First-principles data

Calculations on tetragonal TiPt in P4/nmm with PET-OMat-S (machine-learned potential) yield a formation energy of -0.8 eV per atom.